the gas-phase dissociative electron attachment e⁻ + SiH2(OEt) → SiH2⁻ + OEt was studied in PBE0-D3(BJ)//ωB97X-D3(BJ) (remark: not checked against measurements; a structure keeps a stray imaginary mode), where its thermochemical threshold at 0 K equals 2.46 eV.
Within r2SCAN-D4//ωB97X-D3(BJ), the gas-phase dissociative ionization e⁻ + BCl2(NHMe) → BCl(NHMe)⁺ + Cl + 2 e⁻ (remark: not checked against measurements) is found to have a thermochemical threshold at 0 K of 11.79 eV.
Within CCSD(T)//ωB97X-D3(BJ), the gas-phase dissociative ionization e⁻ + BS → B⁺ + S + 2 e⁻ (remark: not checked against measurements) is found to have a thermochemical threshold at 0 K of 13.87 eV.
Within ωB97M-V//ωB97X-D3(BJ), the gas-phase ion-pair formation e⁻ + AuCl2 → AuCl⁺ + Cl⁻ + e⁻ (remark: not checked against measurements) is found to have a thermochemical threshold at 0 K of 9.05 eV.
the electron-impact fragmentation of TaCl(OH) gas into the cation Ta(OH)⁺ and the atomic anion Cl⁻ was studied in CCSD(T)//ωB97X-D3(BJ) (remark: not checked against measurements; a ground state's spin is unsure), where its thermochemical threshold at 0 K equals 8.48 eV.
formation of a rearranged CoH2⁺ ion via e⁻ + CoH2F → CoH2⁺ + F + 2e⁻ in the gas phase was studied in CCSD(T)//ωB97X-D3(BJ) (remark: not checked against measurements; some of this molecule's thresholds have a large triples correction; a ground state's spin is unsure; a species has a lower, rearranged form), where its thermochemical threshold at 0 K equals 11.06 eV.
the gas-phase dissociative ionization e⁻ + SnCpMe3 → SnMe3⁺ + Cp + 2 e⁻ was studied in r2SCAN-D4//ωB97X-D3(BJ) (remark: not checked against measurements), where its thermochemical threshold at 0 K equals 8.66 eV.
Within ωB97M-V//ωB97X-D3(BJ), the gas-phase dissociative electron attachment e⁻ + SnF2(NH2) → SnF2 + NH2⁻ (remark: not checked against measurements) is found to have a thermochemical threshold at 0 K of 0.36 eV.
the gas-phase dissociative electron attachment e⁻ + IrCp(NH3) → IrCp⁻ + NH3 was studied in B2GP-PLYP-D3(BJ)//ωB97X-D3(BJ) (remark: not checked against measurements), where its thermochemical threshold at 0 K equals 0.51 eV.
Within B2GP-PLYP-D3(BJ)//ωB97X-D3(BJ), the gas-phase dissociative ionization e⁻ + Fe(acac)2 → Fe(acac)⁺ + acac + 2 e⁻ (acac: acetylacetonato) (remark: not checked against measurements) is found to have a thermochemical threshold at 0 K of 11.16 eV.
Within CCSD(T)//ωB97X-D3(BJ), dissociative ionization of gaseous WHF5 into WHF4 + F⁺ + 2 e⁻ by electron impact (remark: not checked against measurements) is found to have a thermochemical threshold at 0 K of 21.59 eV.
Within ωB97M-V//ωB97X-D3(BJ), the gas-phase dissociative electron attachment e⁻ + Hf(NH2)(NMe2)2 → Hf(NH2)(NMe2) + NMe2⁻ (remark: not checked against measurements) is found to have a thermochemical threshold at 0 K of 3.22 eV.
Within B2GP-PLYP-D3(BJ)//ωB97X-D3(BJ), the gas-phase dissociative electron attachment e⁻ + InMe2(OSiMe3) → InMe(OSiMe3) + CH3⁻ (remark: not checked against measurements) is found to have a thermochemical threshold at 0 K of 2.61 eV.
Within B2GP-PLYP-D3(BJ)//ωB97X-D3(BJ), the gas-phase ion-pair formation e⁻ + SnH2(PMe3) → SnH(PMe3)⁺ + H⁻ + e⁻ (remark: not checked against measurements) is found to have a thermochemical threshold at 0 K of 7.92 eV.
Within r2SCAN-D4//ωB97X-D3(BJ), the gas-phase dissociative electron attachment e⁻ + SeHEt → SeH + C2H5⁻ (remark: not checked against measurements) is found to have a thermochemical threshold at 0 K of 2.87 eV.
Within CCSD(T)//ωB97X-D3(BJ), the gas-phase dissociative ionization e⁻ + ZrMeF → ZrMe⁺ + F + 2 e⁻ (remark: not checked against measurements; a ground state's spin is unsure) is found to have a thermochemical threshold at 0 K of 12.90 eV.
Within CCSD(T)//ωB97X-D3(BJ), the loss of Br⁻ from GaClBr2 on gas-phase electron attachment to leave neutral GaClBr (remark: not checked against measurements) is found to have a thermochemical threshold at 0 K of 0.28 eV.
the gas-phase ion-pair formation e⁻ + AlMe2(SH) → AlMe(SH)⁺ + CH3⁻ + e⁻ was studied in B2GP-PLYP-D3(BJ)//ωB97X-D3(BJ) (remark: not checked against measurements), where its thermochemical threshold at 0 K equals 10.13 eV.
Within r2SCAN-D4//ωB97X-D3(BJ), dissociative ionization of gaseous HfFCl into HfF + Cl⁺ + 2 e⁻ by electron impact (remark: not checked against measurements) is found to have a thermochemical threshold at 0 K of 18.23 eV.
Within ωB97M-V//ωB97X-D3(BJ), dissociative electron attachment to gas-phase SiF2(NH2)2 producing SiF2(NH2)⁻ and NH2 (remark: not checked against measurements) is found to have a thermochemical threshold at 0 K of 3.28 eV.
Within B2GP-PLYP-D3(BJ)//ωB97X-D3(BJ), the H⁻ + HSO2⁺ (rearranged) ion-pair channel of gas-phase SO2H2 under electron impact (remark: not checked against measurements) is found to have a thermochemical threshold at 0 K of 10.29 eV.
the gas-phase dissociative ionization e⁻ + HfI(NMe2)2 → HfI(NMe2)⁺ + NMe2 + 2 e⁻ was studied in B2GP-PLYP-D3(BJ)//ωB97X-D3(BJ) (remark: not checked against measurements), where its thermochemical threshold at 0 K equals 10.37 eV.
Within PBE0-D3(BJ)//ωB97X-D3(BJ), the gas-phase ion-pair formation e⁻ + RuCpMe(CO) → RuMe(CO)⁺ + Cp⁻ + e⁻ (remark: not checked against measurements) is found to have a thermochemical threshold at 0 K of 9.38 eV.
Within B2GP-PLYP-D3(BJ)//ωB97X-D3(BJ), the gas-phase dissociative electron attachment e⁻ + SeCl(OiPr) → Se(OiPr)⁻ + Cl (remark: not checked against measurements) is found to have a thermochemical threshold at 0 K of 0.79 eV.
the gas-phase dissociative electron attachment e⁻ + GaMe2(NCO) → GaMe2⁻ + NCO was studied in B2GP-PLYP-D3(BJ)//ωB97X-D3(BJ) (remark: not checked against measurements), where its thermochemical threshold at 0 K equals 3.90 eV.
Within B2GP-PLYP-D3(BJ)//ωB97X-D3(BJ), dissociative ionization of gaseous AsFCl2 into AsCl2 + F⁺ + 2 e⁻ by electron impact (remark: not checked against measurements) is found to have a thermochemical threshold at 0 K of 21.84 eV.
the MoO⁻ + H dissociation channel of electron attachment to an isolated Mo(O)H molecule was studied in CCSD(T)//ωB97X-D3(BJ) (remark: not checked against measurements; some of this molecule's thresholds have a large triples correction; a ground state's spin is unsure), where its thermochemical threshold at 0 K equals 1.73 eV.
the gas-phase ion-pair formation e⁻ + InMe(OiPr) → InMe⁻ + OiPr⁺ (rearranged) + e⁻ was studied in r2SCAN-D4//ωB97X-D3(BJ) (remark: not checked against measurements), where its thermochemical threshold at 0 K equals 7.38 eV.
the gas-phase dissociative electron attachment e⁻ + BCl3(OMe2) → BCl2(OMe2)⁻ (as loosely held pieces) + Cl was studied in PBE0-D3(BJ)//ωB97X-D3(BJ) (remark: not checked against measurements), where its thermochemical threshold at 0 K equals 2.75 eV.
the gas-phase dissociative ionization e⁻ + ZnHEt → ZnH⁺ + C2H5 + 2 e⁻ was studied in CCSD(T)//ωB97X-D3(BJ) (remark: not checked against measurements), where its thermochemical threshold at 0 K equals 10.82 eV.
the gas-phase dissociative ionization e⁻ + SiMe2(SiMe3) → SiMe(SiMe3)⁺ + CH3 + 2 e⁻ was studied in B2GP-PLYP-D3(BJ)//ωB97X-D3(BJ) (remark: not checked against measurements), where its thermochemical threshold at 0 K equals 9.83 eV.
Within PBE0-D3(BJ)//ωB97X-D3(BJ), the Mo(NH2)2⁻ + O dissociation channel of electron attachment to an isolated MoO(NH2)2 molecule (remark: not checked against measurements; a ground state's spin is unsure) is found to have a thermochemical threshold at 0 K of 5.92 eV.